Computed values

HSE06 on r²SCAN geometries predicts that a Zn atom (bonded to 4 O; 3.85 Å from the defect) at an O vacancy holding two H (charge 0; as two H on metals; the missing O was bonded to 2 Ga and 1 Zn; nearest metals Ga at 1.8 Å, Ga at 2.1 Å, Zn at 2.1 Å, Ga at 3.5 Å and Zn at 3.7 Å) in amorphous oxide of Ga and Zn in the atomic ratio 1:1 (remark: such values missed their lab check; a learned potential made the glass) has a zinc-67 quadrupolar coupling C_Q of 22.0 MHz.
LAK on r²SCAN geometries predicts that a Zn atom (bonded to 4 O at 1.87 to 2.10 Å) in amorphous oxide of In and Zn in the atomic ratio 1:3 (melt-quench model no. 6, without defects) (remark: such values missed their lab check; a learned potential made the glass) has a zinc-67 quadrupolar coupling C_Q of 30.8 MHz.
r²SCAN gives a Zn atom (bonded to 4 O; 3.91 Å from the defect) at interstitial H (charge +1; as a hydroxyl; nearest metals Zn at 2.4 Å, Ga at 2.4 Å, Ga at 2.6 Å, Zn at 2.6 Å and Ga at 2.8 Å) in amorphous Ga-Zn oxide (Ga:Zn = 2:1) (remark: such values missed their lab check; a learned potential made the glass; includes a lasting rearrangement of the glass) a zinc-67 quadrupolar coupling C_Q of 24.9 MHz and an asymmetry parameter η of the electric field gradient tensor of 0.71.
LAK on r²SCAN geometries predicts that a Zn atom (bonded to 4 O; 3.47 Å from the defect) at an O vacancy (charge +2; the missing O was bonded to 4 In; nearest metals In at 1.7 Å, In at 2.5 Å, In at 2.7 Å, In at 2.7 Å and Zn at 3.5 Å) in amorphous oxide of In and Zn in the atomic ratio 1:1 (remark: such values missed their lab check; a learned potential made the glass; the structure isn't a minimum in HSE06) has a zinc-67 quadrupolar coupling C_Q of 14.4 MHz.
LAK on r²SCAN geometries predicts that a Zn atom (bonded to 5 O; 3.09 Å from the defect) at an O vacancy holding one H (charge -1; as H on metal; the missing O was bonded to 1 In, 2 Ga and 1 Zn; nearest metals Zn at 1.6 Å, Ga at 2.0 Å, Ga at 2.1 Å, In at 2.5 Å and Ga at 2.9 Å) in a-InGaZnO (In:Ga:Zn = 2:3:1) (remark: such values missed their lab check; a learned potential made the glass; it may ionize in a larger cell; metals trap two of the electrons, and in HSE06 such forms are almost never as stable as charge +1) has a zinc-67 quadrupolar coupling C_Q of 23.0 MHz.
r²SCAN predicts that a Zn atom (bonded to 4 O; 2.50 Å from the defect) at interstitial H (charge -1; as a hydroxyl; nearest metals Zn at 2.3 Å, Zn at 2.5 Å, Zn at 2.5 Å, Zn at 2.5 Å and In at 2.8 Å) in amorphous In-Zn oxide (In:Zn = 1:5) (remark: such values missed their lab check; a learned potential made the glass; it may ionize in a larger cell; metals trap two of the electrons, and in HSE06 such forms are almost never as stable as charge +1; includes a lasting rearrangement of the glass; the sign means little, as η is near 1) has a zinc-67 quadrupolar coupling C_Q of 21.4 MHz and an asymmetry parameter η of the electric field gradient tensor of 0.94.
LAK on r²SCAN geometries predicts that a Zn atom (bonded to 5 O; 3.92 Å from the defect) at an O vacancy with one H 2.7 Å away (charge -1; as H on metal; the missing O was bonded to 1 In and 3 Zn; the metals nearest to the vacant site are In at 1.4 Å, Zn at 2.2 Å, Zn at 2.4 Å, Zn at 3.0 Å and In at 3.2 Å) in a-InGaZnO$_{4}$ (remark: such values missed their lab check; a learned potential made the glass; metals trap two of the electrons, and in HSE06 such forms are almost never as stable as charge +1; includes a lasting rearrangement of the glass) has a zinc-67 quadrupolar coupling C_Q of 26.5 MHz.
HSE06 on r²SCAN geometries predicts that a Zn atom (with a share of the trapped electrons; neighbours O at 2.05, 2.13 and 2.17 Å; nearest metal Zn at 2.60 Å; 1.56 Å from the defect) at an O vacancy (charge 0; the missing O was bonded to 4 Zn; nearest metals Zn at 1.5 Å, Zn at 1.6 Å, Zn at 1.7 Å, Zn at 2.9 Å and Zn at 3.2 Å) in amorphous In-Ga-Zn oxide (In:Ga:Zn = 5:1:6) (remark: such values missed their lab check; a learned potential made the glass) has a zinc-67 quadrupolar coupling C_Q of 20.6 MHz and an asymmetry parameter η of the electric field gradient tensor of 0.31.
r²SCAN predicts that a Zn atom (bonded to 4 O; 3.43 Å from the defect) at an O vacancy holding one H (charge -1; as H on metal; the missing O was bonded to 1 In, 1 Ga and 1 Zn; nearest metals Zn at 1.5 Å, Ga at 1.8 Å, In at 2.0 Å, Ga at 2.7 Å and Zn at 3.5 Å) in a-InGaZnO (In:Ga:Zn = 2:1:1) (remark: such values missed their lab check; a learned potential made the glass; the structure isn't a minimum in HSE06; it may ionize in a larger cell; metals trap two of the electrons, and in HSE06 such forms are almost never as stable as charge +1) has a zinc-67 quadrupolar coupling C_Q of -21.7 MHz and an asymmetry parameter η of the electric field gradient tensor of 0.50.
LAK on r²SCAN geometries predicts that a Zn atom (neighbours O at 1.96, 1.96, 1.96 and 2.03 Å; nearest metal In at 3.07 Å; 2.4 Å from the defect) at interstitial H (charge +1; as a hydroxyl; nearest metals Zn at 2.4 Å, In at 2.6 Å, In at 2.7 Å, In at 2.8 Å and Zn at 2.8 Å) in amorphous oxide of In and Zn in the atomic ratio 5:1 (remark: such values missed their lab check; a learned potential made the glass) has a zinc-67 quadrupolar coupling C_Q of 17.5 MHz and an asymmetry parameter η of the electric field gradient tensor of 0.21.
LAK on r²SCAN geometries gives a Zn atom (bonded to 5 O; 3.92 Å from the defect) at an O vacancy holding two H (charge 0; as two H on metals; the missing O was bonded to 3 Ga and 1 Zn; nearest metals Ga at 1.7 Å, Ga at 2.0 Å, Ga at 2.4 Å, Zn at 2.7 Å and Ga at 3.5 Å) in amorphous In-Ga-Zn oxide (In:Ga:Zn = 1:4:1) (remark: such values missed their lab check; a learned potential made the glass; the sign means little, as η is near 1) a zinc-67 quadrupolar coupling C_Q of -16.7 MHz.
r²SCAN with semicore states predicts that a Zn atom (bonded to 4 O at 1.87 to 2.06 Å) in a-InGaZnO (In:Ga:Zn = 1:2:1) (melt-quench model no. 7, without defects) (remark: such values missed their lab check; a learned potential made the glass) has a zinc-67 quadrupolar coupling C_Q of -21.1 MHz.
LAK on r²SCAN geometries predicts that a Zn atom (bonded to 4 O; 2.48 Å from the defect) at interstitial H (charge +1; as a hydroxyl; nearest metals Zn at 2.5 Å, Zn at 2.5 Å, Zn at 2.6 Å, Zn at 2.8 Å and Zn at 2.9 Å) in amorphous oxide of Ga and Zn in the atomic ratio 1:5 (remark: such values missed their lab check; a learned potential made the glass; includes a lasting rearrangement of the glass; the sign means little, as η is near 1) has a zinc-67 quadrupolar coupling C_Q of -14.8 MHz.
LAK on r²SCAN geometries predicts that a Zn atom (bonded to 4 O; 3.97 Å from the defect) at an O vacancy (charge +2; the missing O was bonded to 1 Ga and 3 Zn; nearest metals Zn at 2.2 Å, Ga at 2.2 Å, Zn at 2.2 Å, Zn at 2.6 Å and Ga at 3.2 Å) in a-InGaZnO (In:Ga:Zn = 2:1:3) (remark: such values missed their lab check; a learned potential made the glass; includes a lasting rearrangement of the glass) has a zinc-67 quadrupolar coupling C_Q of 23.8 MHz.
r²SCAN predicts that a Zn atom (bonded to 4 O; 3.29 Å from the defect) at an O vacancy holding one H (charge +1; as H on metal; the missing O was bonded to 1 In, 2 Ga and 1 Zn; nearest metals Ga at 1.8 Å, In at 2.0 Å, Ga at 2.6 Å, Zn at 3.1 Å and Ga at 3.2 Å) in amorphous In-Ga-Zn oxide (In:Ga:Zn = 3:2:1) (remark: such values missed their lab check; a learned potential made the glass) has a zinc-67 quadrupolar coupling C_Q of 26.5 MHz and an asymmetry parameter η of the electric field gradient tensor of 0.51.
LAK on r²SCAN geometries gives a Zn atom (bonded to 4 O; 2.44 Å from the defect) at interstitial H (charge +1; as a hydroxyl; nearest metals Zn at 2.4 Å, Zn at 2.5 Å, Ga at 2.6 Å, Zn at 2.7 Å and Ga at 3.4 Å) in amorphous oxide of Ga and Zn in the atomic ratio 1:2 (remark: such values missed their lab check; a learned potential made the glass; includes a lasting rearrangement of the glass) a zinc-67 quadrupolar coupling C_Q of -5.2 MHz.
r²SCAN predicts that a Zn atom (neighbours O at 1.94, 1.98 and 1.98 Å; H at 1.62 Å; nearest metal Zn at 2.78 Å; 1.62 Å from the defect) at an O vacancy holding one H (charge -1; as H on metal; the missing O was bonded to 1 Ga and 3 Zn; nearest metals Zn at 1.7 Å, Ga at 1.8 Å, Zn at 2.1 Å, Zn at 2.1 Å and Ga at 3.4 Å) in amorphous In-Ga-Zn oxide (In:Ga:Zn = 1:3:6) (remark: such values missed their lab check; a learned potential made the glass; it may ionize in a larger cell; metals trap two of the electrons, and in HSE06 such forms are almost never as stable as charge +1) has a zinc-67 quadrupolar coupling C_Q of 13.3 MHz and an asymmetry parameter η of the electric field gradient tensor of 0.34.
HSE06 on r²SCAN geometries gives a Zn atom (bonded to 3 O and 1 H; to 4 O without the defect; 1.77 Å from the defect) at an O vacancy with one H 2.9 Å away (charge -1; as H on metal; the missing O was bonded to 4 Zn; the metals nearest to the vacant site are Zn at 1.5 Å, Zn at 1.6 Å, Zn at 1.8 Å, Zn at 2.3 Å and Zn at 3.2 Å) in amorphous In-Zn oxide (In:Zn = 1:2) (remark: such values missed their lab check; a learned potential made the glass; it may ionize in a larger cell; metals trap two of the electrons, and in HSE06 such forms are almost never as stable as charge +1) a zinc-67 quadrupolar coupling C_Q of 12.2 MHz.
r²SCAN predicts that a Zn atom (bonded to 4 O; 3.93 Å from the defect) at an O vacancy with one H 4.2 Å away (charge -1; as H on metal; the missing O was bonded to 4 Zn; the metals nearest to the vacant site are Zn at 1.5 Å, Zn at 1.7 Å, In at 2.1 Å, Zn at 2.7 Å and Zn at 3.3 Å) in amorphous In-Ga-Zn oxide (In:Ga:Zn = 1:1:4) (remark: such values missed their lab check; a learned potential made the glass; it may ionize in a larger cell; metals trap two of the electrons, and in HSE06 such forms are almost never as stable as charge +1) has a zinc-67 quadrupolar coupling C_Q of 16.7 MHz and an asymmetry parameter η of the electric field gradient tensor of 0.48.
LAK on r²SCAN geometries gives a Zn atom (bonded to 4 O at 1.98 to 2.14 Å) in amorphous oxide of In and Zn in the atomic ratio 2:1 (melt-quench model no. 4, without defects) (remark: such values missed their lab check; a learned potential made the glass; the sign means little, as η is near 1) a zinc-67 quadrupolar coupling C_Q of 18.6 MHz.
HSE06 on r²SCAN geometries gives a Zn atom (bonded to 4 O; 3.59 Å from the defect) at an O vacancy holding one H (charge -1; as H on metal; the missing O was bonded to 2 In and 1 Ga; nearest metals In at 1.6 Å, In at 2.1 Å, Ga at 2.4 Å, Zn at 3.6 Å and In at 3.9 Å) in a-InGaZnO (In:Ga:Zn = 10:1:1) (remark: such values missed their lab check; a learned potential made the glass; it may ionize in a larger cell; metals trap two of the electrons, and in HSE06 such forms are almost never as stable as charge +1) a zinc-67 quadrupolar coupling C_Q of -27.7 MHz.
r²SCAN predicts that a Zn atom (bonded to 4 O; 3.76 Å from the defect) at an O vacancy (charge +2; the missing O was bonded to 2 Ga and 1 Zn; nearest metals Ga at 2.0 Å, Zn at 2.2 Å, Ga at 2.2 Å, Ga at 2.9 Å and Ga at 2.9 Å) in a-InGaZnO (In:Ga:Zn = 1:3:2) (remark: such values missed their lab check; a learned potential made the glass; the sign means little, as η is near 1) has a zinc-67 quadrupolar coupling C_Q of -28.0 MHz and an asymmetry parameter η of the electric field gradient tensor of 0.90.